PET-OMat-S (machine-learned potential) predicts that the (100) facet of monoclinic Co₄Ru₃ (C2/m) (4.1 Å film) has a surface energy σ of 2.4 J/m².
PBE+D3(BJ) gives the (001) surface of SrCuO2 (Cmcm) (3.9 Å film) an electron affinity (EA) of 3.8 eV.
PET-OMat-S (machine-learned potential) predicts that orthorhombic Al₂GaInAs₂Sb₂ (Fmm2) has a mean atomic volume of 28 A^3/atom.
DFT-r2SCAN predicts that a neutral Ta vacancy in a sheet of tantalum diselenide (TaSe₂) (36-atom cell) has a N(E) within ~0.4 eV of EF of 0.397 states/eV per atom.
r²SCAN+D4 predicts that the (101̄1) facet of trigonal Zn₂SrSb₂ (P3̄m1) (6.9 Å film) has an ionisation energy of 4.4 eV.
DFT-PBE gives rhombohedral Al₃Pd₄Ge (R3) (remark: doubtful) a N(E) within ~0.4 eV of EF of 0.220 states/eV per atom.
PBE+D3(BJ) gives a sheet of InGa3Se4 (P21/m) (1 layer) a cleaving energy of 0.3 J/m².
DFT-PBEsol gives a neutral O vacancy (next to 1 Al and 3 Sc) in rhombohedral AlZnScO₄ (R3m) (under -3% of biaxial strain in the (0001) plane (on the ordered crystal's own axes), 28-atom cell) a mean radial shift ⟨Δr⟩ of the defect's first neighbours (negative if inward) of -0.010 Å and a greatest distance moved by any host atom of 0.051 Å.
r²SCAN+rVV10 gives rhombohedral Pt₃PdSr₂ (R3̄m) (remark: doubtful: it includes the strain energy of another functional's geometry) an alloy formation enthalpy from the Fd3̄m parent compounds SrPt₂ and SrPd₂ of -8.102 meV/atom.
DFT-PBEsol predicts that monoclinic NbTiGeSi₃ (C2) has a ΔEf of -0.6 eV atom⁻¹.
DFT-PBE predicts that BaEu3O4 (Pm-3m) has a ΔEf of -2.6 eV atom⁻¹.
revPBE+D3(BJ) gives a neutral As-on-Al antisite in aluminum arsenide (AlAs) (32-atom cell, As-rich) (remark: doubtful: it includes the strain energy of another functional's geometry) an E_form of 1.4 eV.